Calculated properties

We ran DFT (r2SCAN) on Ge2SbGaTe4Se (space group P3m1) (remark: doubtful: it includes the strain energy of another functional's geometry) and found that its excess enthalpy over a mechanical mixture of P3m1 Ge2SbGaTe5 and P3m1 Ge2SbGaSe5 is 10.23 meV atom⁻¹.